Calculated properties

CH2FCN → CHFCN + H (gas phase), parent molecule: fluoroacetonitrile by PBE0-D3(BJ)//ωB97X-D3(BJ) (remark: not checked against measurements) -> bond strength (BDE, 0 K) 3.69 eV
gas-phase dissociation B(CH2Ph)Cl2 → BCl2 + CH2Ph by PBE0-D3(BJ)//ωB97X-D3(BJ) (remark: not checked against measurements) -> bond strength (BDE, 0 K) 3.80 eV
gas-phase dissociation PHEt → PH + C2H5 by CCSD(T)//ωB97X-D3(BJ) (remark: not checked against measurements) -> bond strength (BDE, 0 K) 2.71 eV
gas-phase dissociation TiCl(OMe)2 → Ti(OMe)2 + Cl by CCSD(T)//ωB97X-D3(BJ) (remark: not checked against measurements) -> bond strength (BDE, 0 K) 5.00 eV
the gas-phase dissociation GeCl2(NH2)2 → GeCl(NH2)2 + Cl by ωB97M-V//ωB97X-D3(BJ) (remark: not checked against measurements) -> bond strength (BDE, 0 K) 4.11 eV
gas-phase dissociation Ru(cod)(CO) → Ru(cod) + CO, cod: 1,5-cyclooctadiene by B2GP-PLYP-D3(BJ)//ωB97X-D3(BJ) (remark: not checked against measurements) -> bond strength (BDE, 0 K) 1.92 eV
FeBr2(CO) → FeBr(CO) + Br (gas phase) by ωB97M-V//ωB97X-D3(BJ) (remark: not checked against measurements) -> bond strength (BDE, 0 K) 3.02 eV
TaH4 → TaH3 + H (gas phase) by PBE0-D3(BJ)//ωB97X-D3(BJ) (remark: not checked against measurements) -> bond strength (BDE, 0 K) 2.90 eV
gas-phase dissociation SiH2(NsBu2) → SiH2 + NsBu2 by r2SCAN-D4//ωB97X-D3(BJ) (remark: not checked against measurements) -> bond strength (BDE, 0 K) 2.97 eV
gas-phase dissociation AlH2Me → AlHMe + H by B2GP-PLYP-D3(BJ)//ωB97X-D3(BJ) (remark: not checked against measurements) -> bond strength (BDE, 0 K) 3.53 eV
gas-phase dissociation SiMe(NEt2) → SiMe + NEt2 by PBE0-D3(BJ)//ωB97X-D3(BJ) (remark: not checked against measurements) -> bond strength (BDE, 0 K) 3.82 eV
gas-phase dissociation BMe2Br → BMeBr + CH3 by CCSD(T)//ωB97X-D3(BJ) (remark: not checked against measurements) -> bond strength (BDE, 0 K) 4.44 eV
the gas-phase dissociation ZnCl(OMe) → ZnCl + OCH3 by CCSD(T)//ωB97X-D3(BJ) (remark: not checked against measurements) -> bond strength (BDE, 0 K) 3.68 eV
gas-phase dissociation Ta(NEt)H3 → TaH3 + NEt by CCSD(T)//ωB97X-D3(BJ) (remark: not checked against measurements) -> bond strength (BDE, 0 K) 6.75 eV
gas-phase dissociation SiMeEt → SiEt + CH3 by B2GP-PLYP-D3(BJ)//ωB97X-D3(BJ) (remark: not checked against measurements) -> bond strength (BDE, 0 K) 3.07 eV
the gas-phase dissociation PH2(NHtBu) → PH2 + NHtBu by r2SCAN-D4//ωB97X-D3(BJ) (remark: not checked against measurements) -> bond strength (BDE, 0 K) 2.76 eV